Computed values

At the r²SCAN level, cubic Ca3 La1 O4 (space group Pm-3m) shows an incompressibility of 120 GPa.
At the r²SCAN level, rhombohedral Ir4 Zr3 (space group R-3) shows an incompressibility of 208 GPa.
At the r²SCAN level, triclinic Ag1 Bi11 O28 Ta4 (space group P1) shows an incompressibility of 93 GPa.
According to r²SCAN, MgFeIr2 (space group Fm-3m) has an incompressibility of 211 GPa.
At the PBEsol level, Ti8Ga2Sb3N4 (space group R3) shows an incompressibility of 66 GPa.
At the r²SCAN+rVV10 level, rhombohedral Ca1 H3 I1 O6 (space group R3) shows an incompressibility of 45 GPa.
According to r²SCAN, tetragonal Al1 Cu1 P4 Sn2 (space group I-4) has an incompressibility of 80 GPa.
At the r²SCAN+U level, Zn7OsW8O32 (space group P2) shows an incompressibility of 171 GPa.
At the r²SCAN level, Sr3LaSc8O16 (space group Pm) shows an incompressibility of 158 GPa.
At the r²SCAN+U level, tetragonal Ba5 Ho8 Mn4 O21 (space group I4/m) shows an incompressibility of 128 GPa.
According to r²SCAN, tetragonal Ba3 Br1 Ca4 Cl1 H12 (space group I4mm) has an incompressibility of 36 GPa.
At the r²SCAN+D4 level, Ti3P2SI (space group P3m1) shows an incompressibility of 57 GPa.
At the r²SCAN+U level, HP-divanadyl pyrophosphate shows an incompressibility of 73 GPa.
At the r²SCAN level, trigonal Al2 Ba1 C2 (space group P-3m1) shows an incompressibility of 111 GPa.
At the r²SCAN level, orthorhombic Pt7 Rh9 Ta4 (space group Pmm2) shows an incompressibility of 276 GPa.
At the r²SCAN level, Ta4Re (space group I4/m) shows an incompressibility of 233 GPa.
According to r²SCAN+rVV10, tetragonal Bi16 Mg18 Na18 Rh1 Sn1 (space group P4mm) has an incompressibility of 27 GPa.
According to r²SCAN, orthorhombic Ag1 Al6 B60 La11 (space group Pmm2) has an incompressibility of 150 GPa.
At the r²SCAN level, orthorhombic N2 O2 Ti3 (space group Cmmm) shows an incompressibility of 212 GPa.
According to r²SCAN, hexagonal C2 Tl1 Zr3 (space group P63/mmc) has an incompressibility of 145 GPa.
At the r²SCAN level, rhombohedral F6 In1 P1 (space group R-3) shows an incompressibility of 19 GPa.
According to r²SCAN, tetragonal Si11 Te1 Y16 (space group P-4) has an incompressibility of 71 GPa.
At the r²SCAN level, BaO3 (space group Aea2) shows an incompressibility of 54 GPa.
At the r²SCAN level, AuBe5-type ZrNi5 (space group F-43m) shows an incompressibility of 197 GPa.